1. MgTiF6 [Fm-3m]: PBEsol ΔHf -3.51 eV atom⁻¹
2. NbPt4Se8Te2 [P3m1, #156]: optPBE-vdW ΔHf -0.40 eV atom⁻¹
3. Ba3Au4In2 [C2/m, #12]: r²SCAN ΔHf -0.73 eV atom⁻¹
4. BaPtIrGe2 [I-4m2, #119]: LAK (remark: doubtful: it includes the strain energy of another functional's geometry) ΔHf -0.69 eV atom⁻¹